Simulation summary

MoAl5 [R-3c], Si substituting for Al (next to 9 Al and 3 Mo), 1 in 40 | DFT-PBEsol | substitution energy E_sub: 0.5 eV
Zr2CdAu [P21/m] | DFT (r2SCAN) | density of states within about 0.4 eV of the Fermi energy: 0.592 states/eV per atom
(0001) Ba3MnN3 surface [P6_3/m], 5.4 Å film | r²SCAN+SOC | surface energy per unit area: 0.5 J/m^2
MoFe3Si2 [P4/mmm] | DFT-PBEsol | volume: 11 A^3/atom
BaCa [P4/nmm], (001) surface, 9.0 Å film | r²SCAN+SOC (remark: doubtful: it includes the strain energy of another functional's geometry) | surface energy per unit area: 0.3 J/m^2
CsKSiH6 [F-43m] | DFT-PBEsol | electron effective mass: 0.44 m₀
MgSnAt4 [C2/m], sheet, 1 layer | HSE06+D3 | E_vac − E_CBM: 3.3 eV
Sn2Ge5C [Pm], V_Sn^0 (next to 2 C), 32-atom cell, from the pure elements | DFT (r2SCAN) | formation energy E_f: 1.7 eV
RbMgAuTe2 [C2/m] | hybrid DFT (HSE06) | calculated largest gap near E_F: 2.836 eV | calculated energy separation between the highest filled and lowest empty states: 2.836 eV
ZrTiGe [P-62m] | PET-MAD-S 1.6 (machine-learned potential) | polycrystalline shear modulus in the Voigt-Reuss-Hill approximation: 58.54 GPa | Young's modulus E in the Hill approximation: 149.0 GPa | second-order elastic constant C11: 186.7 GPa | second-order elastic constant C12: 72.87 GPa | second-order elastic constant C13: 79.04 GPa | second-order elastic constant C33: 149.9 GPa
V2WMo2 [R-3m] | DFT-PBEsol | B_0: 256 GPa
Sr6AgCu [P-31c], Pt_Ag, 1 in 4 | SOGGA (remark: doubtful: it includes the strain energy of another functional's geometry) | substitution energy E_sub: -1.5 eV